DFT results

antipolar Pbca polymorph of Hf0.5Zr0.5O2 co-substituted with gadolinium (6.25% of metal sites) and germanium (3.12% of metal sites) and compensated by oxygen vacancies (1.56% of oxygen sites), unstressed, disorder represented by a single Zr15Hf14Gd2GeO63 quasirandom cell by r²SCAN+rVV10 → ECN of Ge 5.7, mean bond distance of Ge to its bonded neighbours 1.921 Å, ECN of O 3.3, mean bond distance of O to its bonded neighbours 2.129 Å
ZrO2, tetragonal, S.G. P42/nmc, 6.25% of cation sites occupied by Ge, film constrained in plane to the (111) net of the polar phase, biaxially strained by +1%, own lowest-energy orientation, alloy modeled by one Zr30Ge2O64 SQS by r²SCAN+rVV10 → ECN of Ge 4.0, mean bond distance of Ge to its bonded neighbours 1.799 Å, ECN of Zr 6.4, mean bond distance of Zr to its bonded neighbours 2.142 Å, ECN of O 3.0, mean bond distance of O to its bonded neighbours 2.100 Å
tetragonal (P42/nmc) Hf0.5Zr0.5O2 with Ge on 9.38% of the cation sites, stress-free, one quasi-random Zr15Hf14Ge3O64 cell by r²SCAN+rVV10 (remark: the tetragonal cell is distorted, and is tetragonal only on average) → ECN of Ge 4.0, mean bond distance of Ge to its bonded neighbours 1.789 Å, ECN of Hf 6.4, mean bond distance of Hf to its bonded neighbours 2.125 Å, ECN of Zr 6.4, mean bond distance of Zr to its bonded neighbours 2.138 Å
t-Hf0.5Zr0.5O2 (space group P42/nmc) co-doped with 6.25% La and 3.12% Ge on cation sites plus 1.56% compensating V_O per O site, unstressed, disorder represented by a single Zr15Hf14La2GeO63 quasirandom cell by r²SCAN+rVV10 → ECN of Ge 4.0, mean bond distance of Ge to its bonded neighbours 1.784 Å, ECN of O 3.2, mean bond distance of O to its bonded neighbours 2.130 Å
P21/c-phase Hf0.5Zr0.5O2 with 12.5% of cation sites La, 6.25% of cation sites Ge and 3.12% of O sites vacant to compensate charge, unstressed, disorder represented by a single Hf13Zr13La4Ge2O62 quasirandom cell by r²SCAN+rVV10 → ECN of Ge 5.3, mean bond distance of Ge to its bonded neighbours 1.903 Å, ECN of O 3.1, mean bond distance of O to its bonded neighbours 2.117 Å
perovskite phase of SrGeO3, stress-free, space group Pm-3m by r²SCAN+rVV10 (remark: not checked against measurements; its symmetry isn't settled) → ECoN(Ge) 6, maximum Ge displacement from the ideal position 0.00 Å, maximum O displacement from the ideal position 0.00 Å
Ge-doped, O-deficient polar orthorhombic Pca2_1 Hf0.5Zr0.5O2 with Ge on 3.12% of cation sites and uncompensated vacancies on 1.56% of O sites, unstressed, disorder represented by a single Zr16Hf15GeO63 quasirandom cell by r²SCAN+rVV10 → ECN of Ge 3.5, mean bond distance of Ge to its bonded neighbours 2.024 Å, ECN of Hf 6.7, mean bond distance of Hf to its bonded neighbours 2.128 Å, ECN of Zr 6.7, mean bond distance of Zr to its bonded neighbours 2.143 Å
antipolar Pbca polymorph of Hf0.5Zr0.5O2 co-substituted with aluminum (12.5% of metal sites) and germanium (6.25% of metal sites) and compensated by oxygen vacancies (3.12% of oxygen sites), unstressed, disorder represented by a single Hf13Zr13Al4Ge2O62 quasirandom cell by r²SCAN+rVV10 → ECN of Ge 5.4, mean bond distance of Ge to its bonded neighbours 1.871 Å, ECN of O 3.1, mean bond distance of O to its bonded neighbours 2.073 Å
orthorhombic antipolar Hf0.5Zr0.5O2 (space group No. 61, Pbca) containing germanium on 6.25% of its cation sites, film constrained in plane to the (111) net of the polar phase, biaxially strained by +2%, own lowest-energy orientation, alloy modeled by one Hf15Zr15Ge2O64 SQS by r²SCAN+rVV10 → ECN of Ge 5.1, mean bond distance of Ge to its bonded neighbours 1.914 Å, ECN of Hf 6.8, mean bond distance of Hf to its bonded neighbours 2.146 Å, ECN of Zr 6.7, mean bond distance of Zr to its bonded neighbours 2.158 Å
Pbca-phase Hf0.5Zr0.5O2:Ge (Ge on 6.25% of cation sites) containing uncompensated vacancies on 1.56% of O sites, unstressed, disorder represented by a single Hf15Zr15Ge2O63 quasirandom cell by r²SCAN+rVV10 → ECN of Ge 4.5, mean bond distance of Ge to its bonded neighbours 1.974 Å, ECN of Hf 6.7, mean bond distance of Hf to its bonded neighbours 2.129 Å, ECN of Zr 6.7, mean bond distance of Zr to its bonded neighbours 2.143 Å
antipolar Pbca polymorph of Hf0.5Zr0.5O2 co-substituted with yttrium (6.25% of metal sites) and germanium (3.12% of metal sites) and compensated by oxygen vacancies (1.56% of oxygen sites), unstressed, disorder represented by a single Zr15Hf14Y2GeO63 quasirandom cell by r²SCAN+rVV10 → ECN of Ge 5.7, mean bond distance of Ge to its bonded neighbours 1.921 Å, ECN of O 3.3, mean bond distance of O to its bonded neighbours 2.128 Å
t-Hf0.5Zr0.5O2 (space group P42/nmc) co-doped with 6.25% Al and 3.12% Ge on cation sites plus 1.56% compensating V_O per O site, unstressed, disorder represented by a single Zr15Hf14Al2GeO63 quasirandom cell by r²SCAN+rVV10 (remark: the tetragonal cell is distorted, and is tetragonal only on average) → ECN of Ge 4.8, mean bond distance of Ge to its bonded neighbours 1.841 Å, ECN of O 3.1, mean bond distance of O to its bonded neighbours 2.096 Å
ZrO2:Ge (18.8 cat%) in the monoclinic P21/c phase, unstressed, disorder represented by a single Zr26Ge6O64 quasirandom cell by r²SCAN+rVV10 (remark: the monoclinic phase is strongly distorted) → ECN of Ge 5.0, mean bond distance of Ge to its bonded neighbours 1.879 Å, ECN of Zr 6.2, mean bond distance of Zr to its bonded neighbours 2.115 Å, ECN of O 2.8, mean bond distance of O to its bonded neighbours 2.054 Å
rutile TiO2 supercell (8 formula units) with 1 Ge substituting for Ti, pseudomorphic (110) film on SnO2, P1 symmetry by r²SCAN+rVV10 (remark: not checked against measurements; for one orientation of the dopants) → ECoN(Ge) 6, maximum Ge displacement from the ideal position 0.12 Å, maximum O displacement from the ideal position 0.22 Å
rutile TiO2 supercell (8 formula units) with 2 Ge substituting for Ti, one quasirandom arrangement, vanishing stress tensor, sp. gr. Cm by r²SCAN+rVV10 (remark: not checked against measurements) → ECoN(Ge) 6, maximum Ge displacement from the ideal position 0.02 Å, maximum O displacement from the ideal position 0.07 Å
tetragonal (P42/nmc) Hf0.5Zr0.5O2 with Ge on 25% of the cation sites, stress-free, one quasi-random Hf12Zr12Ge8O64 cell by r²SCAN+rVV10 (remark: the tetragonal cell is distorted, and is tetragonal only on average) → ECN of Ge 4.7, mean bond distance of Ge to its bonded neighbours 1.851 Å, ECN of Hf 6.1, mean bond distance of Hf to its bonded neighbours 2.104 Å, ECN of Zr 6.2, mean bond distance of Zr to its bonded neighbours 2.124 Å